First-principles data

Within r²SCAN+rVV10, the reaction O-H* + AlMe2(OiPr) → O-AlMe(OiPr)* + CH4 (AlMe2(OiPr) = isopropoxodimethylaluminium) on non-crystalline SiO2 with 4.1 surface OH groups per square nanometer (1.45 nm² supercell) (remark: one patch of a glass that a learned potential made; the slab has a lower form) is found to have a length of the new Al-O bond in the product of 1.73 Å. the reaction Ru(tmm)(CO)3* + O* → Ru(CO)3* + CH2C(CH2)CH2O* on Ru(10-15) (tmm: trimethylenemethane) was studied in optB88-vdW//rev-vdW-DF2 (remark: this method puts whole depositions too far uphill), where its reaction energy (each species adsorbed separately) equals 0.33 eV. An O atom (bonded to 2 In, 1 Ga and 1 Zn; 3.44 Å from the defect) at interstitial H (charge +1; as a hydroxyl; nearest metals Zn at 2.4 Å, Ga at 2.5 Å, In at 2.8 Å, In at 2.9 Å and Zn at 2.9 Å) in amorphous InGaZnO4 was studied in DFT (r2SCAN) (remark: not checked against measurements; a learned potential made the glass; includes a lasting rearrangement of the glass; without the cell's charged background, about 0.2 eV higher per unit of positive charge; with the core hole its sign may differ), where its initial-state O 1s binding-energy shift (relative to its element's mean in the defect-free film) equals 0.43 eV and its initial-state O 1s binding-energy shift (relative to the same atom without the defect) equals 0.12 eV. I atom transfer from adsorbed SiI2 to the Si-terminated Mo3Si(110) surface, leaving SiI* was studied in rev-vdW-DF2 (remark: not checked against measurements), where its reaction energy (each species adsorbed separately) equals 0.02 eV. Within PBE0-D3(BJ) on r²SCAN+rVV10 geometries, one HCl molecule in silicon oxycarbide (amorphous, 9 at% C, 0 at% H, model formula Si42C10O64) (bottleneck of one cell, ring = 8 Si + 2 C + 6 O, d(bottleneck center–nearest atom) = 1.79 Å in the unperturbed host, guest–host d_min = 1.58 Å for H···O) (remark: not checked against measurements; the glass is a bond-switching model; for the intact gas, which may also react with the glass) is found to have a barrier to permeation (highest point of the easiest path through the glass, relative to the free gas) of 3.94 eV and a barrier to diffusion (highest point of the easiest path through the glass, relative to the lowest site) of 4.43 eV. Ni(EtCp) adsorbed on Al/Ni-terminated NiAl(110) was studied in rev-vdW-DF2, where its net Bader charge on the adsorbate equals -0.64 e, its work function change on adsorption (one adsorbate per 0.94 nm²) equals -0.64 eV and its highest harmonic wavenumber of the adsorbate equals 3147 cm-1. the 180° (100) wall between ferroelectric domains of Pca21 orthorhombic HfO2 (tetragonal pattern retained, polar layers in registry, ε_a = 0% and ε_b = +3% normal to the polar axis) was studied in DFT (r2SCAN) (remark: not checked against measurements), where its wall energy equals 185.3 mJ/m², its barrier for the whole wall to move one step (with oxygen staying in its cation tetrahedron) equals 132.3 mJ/m² and its change in polarization across the wall (with oxygen staying in its cation tetrahedron) equals 95.7 μC/cm². MgGa2 [P63/mmc] (r2SCAN structure) was studied in PBEsol + Boltzmann transport with a constant relaxation time (remark: the same calculation in r2SCAN missed its lab check on Hall coefficients for a constant mean free path), where its ordinary weak-field Hall coefficient at 295 K (negative if electron-like) (field along a) equals -3.17 ×10⁻¹⁰ m³/C, its ordinary weak-field Hall coefficient at 295 K (negative if electron-like) (field along c) equals -1.72 ×10⁻¹⁰ m³/C and its ordinary weak-field Hall coefficient at 295 K (negative if electron-like) (averaged over directions) equals -2.69 ×10⁻¹⁰ m³/C. the gas-phase ion-pair formation e⁻ + Si2Br6 → SiBr3SiBr2⁺ + Br⁻ + e⁻ (parent molecule: hexabromodisilane) was studied in ωB97M-V//ωB97X-D3(BJ) (remark: not checked against measurements), where its thermochemical threshold energy at 0 K equals 7.82 eV. the gas-phase reaction Mo(O)HCl2 → MoOCl + HCl was studied in ωB97M-V//PBE0-D3(BJ) (remark: not checked against measurements), where its reaction enthalpy at 298 K equals 240.0 kJ/mol, its Gibbs energy of reaction at 298 K and 1 bar equals 197 kJ/mol, its Gibbs energy of reaction at 500 K and 1 bar equals 167 kJ/mol and its Gibbs energy of reaction at 700 K and 1 bar equals 138 kJ/mol. Within RPBE//r²SCAN+rVV10, the reaction PH3(g) → PH2* + H* (dissociative adsorption) at facing atoms of two dimer rows (bare Si and bare Si) on bare Si(001)-2×1 surface (2.36 nm² surface cell) (remark: r2SCAN+rVV10 missed its lab check on barriers; a state with two lone dangling bonds may have a lower, spin-polarized form) is found to have an activation barrier (from the adsorbed state) of 0.40 eV, a transition-state energy (relative to the separated reactants) of -0.31 eV and a reverse barrier of 1.06 eV. the gas-phase reaction GeH3 → GeH2 + H was studied in ωB97M-V//PBE0-D3(BJ), where its bond dissociation enthalpy at 298 K equals 237.7 kJ/mol, its Gibbs energy of reaction at 298 K and 1 bar equals 206 kJ/mol, its Gibbs energy of reaction at 500 K and 1 bar equals 184 kJ/mol and its Gibbs energy of reaction at 700 K and 1 bar equals 162 kJ/mol. Within scalar-relativistic r²SCAN, an isolated neutral Co–Mo atom pair (minimum-energy electronic state among those found) is found to have an energy of the next electron configuration found above the lowest (0.45 Å apart) of 0.15 eV, an energy of the next electron configuration found above the lowest (0.5 Å apart) of 0.07 eV, an energy of the next electron configuration found above the lowest (0.6 Å apart) of 0.02 eV, an energy of the next electron configuration found above the lowest (0.7 Å apart) of 0.03 eV, an energy of the next electron configuration found above the lowest (0.8 Å apart) of 0.19 eV and an energy of the next electron configuration found above the lowest (0.9 Å apart) of 0.05 eV. the reaction Rh(Me-amd)* + H* → Rh* + HMe-amd* on Rh(111) (HMe-amd: N,N'-dimethylacetamidine, Me-amd: N,N'-dimethylacetamidinate) was studied in rev-vdW-DF2 (remark: this method missed its lab check; the saddle is only one stage's, and another may be higher; DFT didn't follow the whole path), where its activation barrier from the separately adsorbed reactants equals 0.66 eV. Within r²SCAN+rVV10, the etch step (*Si)GeCl3 + HCl(g) → *SiH + GeCl4(g) (HCl breaking the last Ge-Si back bond; once the site has reacted with 2 Cl2) on Si0.5Ge0.5(100)-(2×1), with one Cl on each dimer atom (at a site where one Ge atom starts bonded to Cl at 2.17, Cl at 2.17, Cl at 2.17, Si at 2.52 Å, 1.22 nm² cell) (remark: includes the strain of a crowded layer; one random arrangement of the alloy) is found to have a zero-point correction to the adsorption energy before reaction of 0.03 eV and a zero-point correction to the reaction energy (from the separated reactants to the separated products) of 0.05 eV. Nb segregated to the coincidence interface between Mo(110) and Si-terminated 3C-SiC(111) (substitution at the most open Mo site, coverage one solute per 0.84 nm², 6 and 5 surface cells matched, relative rotation 19.5°, SiC strained 2.3% and 0.2%) was studied in DFT (r2SCAN) (remark: not checked against measurements; an idealized interface, with no sites tried inside the SiC), where its segregation energy from a substitutional site in bulk Mo (negative if bound) equals -0.23 eV. Within r²SCAN+rVV10, the antipolar Pbca phase of ZrO2 with 12.5% cation-site Ta and 6.25% anion-site N substitution (fully relaxed, single Zr28Ta4O60N4 SQS) (remark: not checked against measurements) is found to have a theoretical band gap (counting any defect levels) of 3.23 eV. Randomly placed Al vacancies in Al3Ta [I4/mmm, no. 139] (D0₂₂ structure, 6.2 defects per 100 lattice sites, i.e. 8% of the Al sublattice) was studied in DFT (PBEsol), where its density of states at the Fermi level equals 0.43 states/(eV atom). Within B3LYP-D4/C-PCM with no outer waters, [Hg(H2O)6]²⁺ in aqueous solution (singlet state, octahedral geometry) is found to have a highest harmonic wavenumber of 3818 cm-1. Within ωB97M-V//ωB97X-D3(BJ), gaseous SnBr3I (name: tribromoiodotin) (remark: not checked against measurements; probably a little low, as the bonds to iodine come out too short) is found to have a vertical electron affinity of 1.62 eV and an anion vertical detachment energy of 3.42 eV. Within r²SCAN-D4/SMD//B3LYP-D4 with 12 explicit outer waters, the aqueous half-reaction [CoCl4(H2O)2]⁻ + e⁻ ⇌ [CoCl4]²⁻ + 2 H2O (remark: the method's mean absolute error on like measurements is 0.30 V; a closed shell was kept, though an open one is lower) is found to have a standard reduction potential vs SHE of 1.16 V. Ir(110) single-crystal surface was studied in DFT (PBEsol), where its d-band centre of top-layer Ir relative to the Fermi level equals -2.09 eV. wurtzite AlN with La on 33.3% of the cation sites ((0001) film at -2% biaxial strain, one quasi-random Al32La16N48 cell, single domain) was studied in DFT (r2SCAN) (remark: the same calculation in r2SCAN+rVV10 missed its lab check), where its piezoelectric constant d33,f of a clamped film (along its normal) equals 2.79 pm/V. Within transition-state theory on optB88-vdW//r²SCAN+rVV10, the reaction Ru(C6H6)(chd·H)* + H2 → RuH(C6H6)(chd·H)* + H* (with that H on an atom that held the fragment) on amorphous Si3N4 with 4.3 NH2 and 4.3 NH per nm², carrying the product of N-H* + Ru(C6H6)(chd) → N-Ru(C6H6)(chd·H)* (lateral cell area 1.16 nm², under 10 Pa of gas) (remark: not checked against measurements; a lower path may exist; its edge-sharing tetrahedra may be unusually reactive; one patch of a glass that a learned potential made; the precursor's own reaction is doubtful; the slab has a lower form; with estimated vibrations) is found to have a log10 of the rate constant of the reaction from the adsorbed state in s⁻¹ (250 °C) of 7.2.